Calculated properties

When oxygen interstitial (O_i) in a-InGaZnO₄ quenched at a rate of 270 K/ps (at a site where it rests at charge 0 as a peroxide ion, with O bonded to In at 2.17 Å, In at 2.23 Å, In at 2.24 Å, and O bonded to Ga at 1.90 Å, In at 2.25 Å, Fermi level at the conduction band minimum, against ½O2) is calculated with DFT-r2SCAN (remark: a learned potential made the glass; not checked against measurements, and a related check on crystals missed; a single hole may be bound too weakly; one site in one model; a lower form of another sort isn't counted), the formation energy of the defect in the -1 charge state is 0.28 eV.
We ran optB88-vdW//rev-vdW-DF2 on adsorbed CH₂C(CH₂)CO on Ru(0001) (remark: the same calculation in rev-vdW-DF2 missed its lab check) and found that its energy of formation from CH₄(g), H₂O(g) and H₂(g) is 3.37 eV.
When adsorbed Al(CH₃)₃I on Mo(321) is calculated with optB88-vdW//rev-vdW-DF2 (remark: the same calculation in rev-vdW-DF2 missed its lab check; some starts fell apart, so it may be short-lived), the formation energy ΔEf with respect to solid aluminum and gaseous CH₄, HI and H₂ is -1.89 eV.
When fluorine interstitial (F_i) in amorphous Ga-Zn oxide with Ga:Zn = 5:1 (fluoride site at q = -1, bond lengths F–Ga 1.96 Å and F–Zn 2.04 Å, EF at the CBM, referenced to ½F₂) is calculated with DFT-HSE06 (remark: a learned potential made the glass; not checked against measurements; one site in one model), the formation energy of the defect in the -1 charge state is -3.68 eV.
We ran DFT-HSE06 on oxygen interstitial defect in amorphous In-Ga-Zn oxide of metal composition In:Ga:Zn = 4:2:3 (at a site where it rests at charge 0 as a peroxide ion, with O bonded to Ga at 1.89 Å, Zn at 2.09 Å, and O bonded to Ga at 2.05 Å, Zn at 2.25 Å, In at 2.40 Å, Fermi level at the conduction band minimum, against ½O2) (remark: a learned potential made the glass; not checked against measurements, and a related check on crystals missed; a single hole may be bound too weakly; one site in one model) and found that its formation energy of the defect in the -1 charge state is 1.05 eV.
When SiI2CH3 adsorbed on Si-terminated hexagonal MoSi2(10-11) is calculated with rev-vdW-DF2 (remark: this method missed its lab check; the surface itself rearranges), the formation energy ΔEf with respect to gaseous CH₄, SiH₄, HI and H₂ is -2.42 eV.
When an interstitial O₂ molecule in amorphous In-Ga-Zn oxide (In:Ga:Zn = 2:1:1) (at the edge of a void, where it stays an S = 1 O₂ molecule at net charge 0, neither O attached to a metal, electron chemical potential at the CBM, O₂ gas reservoir) is calculated with DFT-HSE06 (remark: a learned potential made the glass; not checked against measurements, and a related check on crystals missed; without dispersion; one site in one model), the formation energy of the defect in the 0 charge state is 0.11 eV, the formation energy of the defect in the -1 charge state is -0.06 eV and the formation energy of the defect in the -2 charge state is 0.22 eV.
When CH₃CH₂C on the mixed nickel/silicon-terminated NiSi (111) surface is calculated with r2SCAN+rVV10//rev-vdW-DF2 (remark: the same calculation in rev-vdW-DF2 missed its lab check), the E_form using CH₄ gas and H₂ gas as references is 2.26 eV.
When F on O's site in amorphous In-Ga oxide (In:Ga = 2:1) (at an O site originally bonded to Ga at 1.86 Å, Ga at 1.94 Å, In at 2.26 Å, Fermi level at the conduction band minimum, against ½F2 and ½O2) is calculated with DFT-r2SCAN (remark: a learned potential made the glass; not checked against measurements; one site in one model; in a larger cell the conduction band may take its electrons; includes a lasting rearrangement of the glass), the formation energy of the defect in the -1 charge state is 1.59 eV.
When Ir(cod)Cp adsorbed on Ir(111) (cod: 1,5-cyclooctadiene) is calculated with RPBE//rev-vdW-DF2 (remark: the same calculation in rev-vdW-DF2 missed its lab check), the formation energy (against Ir(cod)Cp(g)) is 0.50 eV and the formation energy, ΔE_form, using solid Ir, CH₄ gas and H₂ gas as references is 16.68 eV.
When adsorbed Si atom on Si-precovered Rh(111), precoverage 10.2 × 10¹⁴ cm⁻² (lateral cell area: 1.57 nm²) is calculated with RPBE//rev-vdW-DF2 (remark: the same calculation in rev-vdW-DF2 missed its lab check on clean surfaces; the surface itself rearranges; an adsorbed state may be short-lived), the E_form using SiH₄ gas and H₂ gas as references is -0.47 eV.
We ran DFT-HSE06 on nitrogen vacancy near the interface of silicon (111) with Si₃N₄ (depth 2.9 Å from interface 2 into amorphous Si₃N₄, site bonded to 3 Si, EF at VBM(Si), relative to gas-phase N₂ molecules) (remark: one site in one model; not checked against measurements) and found that its formation energy, charge state +1 is 2.35 eV and its formation energy, charge state 0 is 3.60 eV.
We ran HISS on a hole-induced peroxide defect (self-trapped holes, net charge +2) in amorphous In-Ga-Zn oxide of atomic ratio In:Ga:Zn = 3:1:1 (within a few Å of a VBM O site (initial bond lengths: O–Zn 1.96 Å, O–In 1.99 and 2.23 Å), EF = E_CBM, vs. defect-free film) (remark: a learned potential made the glass; not checked against measurements, and a related check on crystals missed; one site in one model) and found that its formation energy of the defect in the +2 charge state is 3.63 eV.
We ran optB88-vdW//rev-vdW-DF2 on NCH₂CHN on the mixed aluminum/nickel-terminated NiAl (110) surface (remark: the same calculation in rev-vdW-DF2 missed its lab check) and found that its energy of formation from NH₃(g), CH₄(g) and H₂(g) is 2.31 eV.
We ran rev-vdW-DF2 on Ti(CH₃NCH₂) on the mixed silicon/titanium-terminated Ti₅Si₃ (0001) surface (remark: this method missed its lab check) and found that its formation energy ΔEf with respect to solid titanium and gaseous CH₄, NH₃ and H₂ is -0.01 eV.
We ran DFT-HSE06 on an O vacancy near the interface of amorphous SiO2 on amorphous InGaZnO4 (1.6 Å into the amorphous SiO2 from interface 1, at a site bonded to 2 Si + 1 Zn, Fermi level at the VBM of amorphous InGaZnO4, against O2 molecules) (remark: one site in one model; not checked against measurements) and found that its formation energy, charge state +2 is -0.66 eV and its formation energy, charge state 0 is 5.68 eV.